DFT results

Calculations on an In atom (neighbours O at 2.13, 2.14, 2.17 and 2.33 Å; H at 1.74 Å; nearest metal Zn at 2.87 Å; 1.74 Å from the defect) at interstitial H (charge -1; as H on metal; nearest metals In at 1.7 Å, In at 3.0 Å, Ga at 3.2 Å, In at 3.3 Å and Zn at 3.6 Å) in reduced-density amorphous InGaZnO₄ (ρ = 4.75 g cm⁻³) with r2SCAN ΔSCF (remark: not checked against measurements; a learned potential made the glass; usually not the lowest form at this charge; without the cell's charged background, about 0.2 eV higher per unit of positive charge) yield a core-level In 3d binding-energy shift (relative to its element's mean in the defect-free film) of -0.36 eV.